Computed values

| Compound | Symmetry | Functional | Theoretical band gap [eV] | measured |
|---|---|---|---|---|
| wurtzite AlP | P63mc | DD-RSH-CAM | 2.9 | AlP (F-43m): band gap = 2.43 eV |